formula & system & method & remark & Maxwell-averaged electron ionisation rate coefficient ⟨σv⟩ at T$_e$ = 2 eV [m³/s] & Maxwell-averaged electron ionisation rate coefficient ⟨σv⟩ at T$_e$ = 3 eV [m³/s] & Maxwell-averaged electron ionisation rate coefficient ⟨σv⟩ at T$_e$ = 5 eV [m³/s] & Maxwell-averaged electron ionisation rate coefficient ⟨σv⟩ at T$_e$ = 10 eV [m³/s] \\
\hline
gaseous MoBr(CO)3 & name: bromotricarbonylmolybdenum & binary-encounter-Bethe (BEB) theory on Hartree-Fock orbitals with an ωB97M-V threshold & not checked against measurements; Hartree-Fock's electronic state may differ from DFT's & 4.6e-16 & 3.4e-15 & 2.1e-14 & 1.1e-13 \\